formula  space group  method  remark  mean electron effective mass [m_e]
SnZn₂SiAsP₃  #1  r²SCAN  -  0.40
ZnPInS₄  #74  PBEsol  -  0.25
La2InFeO6  R-3  PBEsol  not the ground state; doubtful  3.63
Ta₂Mg₂O₇  #227  PBEsol  -  0.46
TiZr₂Zn₃N₆  #12  r2SCAN+SOC  doubtful  0.91
Sr₄SeS₅  #8  r2SCAN+D3(BJ)-ATM  doubtful  0.47
GaB₂NP₂  #156  LDA  doubtful  0.25
K2BaW2O8  R-3m  HISS  -  0.50
AuAg₃S₂  #155  r²SCAN  -  0.51
ZnCdCa₂Se₄  #160  r2SCAN+D4  -  0.18
C2INO  P-1  r2SCAN+D3(BJ)  -  4.04
ZnInGaTe2Se2  C2  r²SCAN  doubtful  0.15
PbCs₂ClI₃Br₂  #42  HSE06  -  0.27
HfSiS4  I41/amd  r²SCAN  -  0.37
CdSb₂S₄  #12  rVV10  -  0.29
BeKSb  #187  PBEsol  -  0.43
Zn₂CaP₂  #164  rev-vdW-DF2  -  0.31
PtZr₃S₃Se₅  #156  r²SCAN  -  0.63
Mg3BN3  P4/mmm  OFR2  -  0.25
Mo₃Ge₂Si₄  #21  HSE06  -  0.42
Cs₂GeCl₅Br  #107  r2SCAN+D3(BJ)  -  0.70
Li4BaN2  I41/amd  r²SCAN  -  0.34
Cd₂AsBr  #122  r2SCAN-L  -  0.10
Cu₂CaGeS₄  #23  HSE06  -  0.27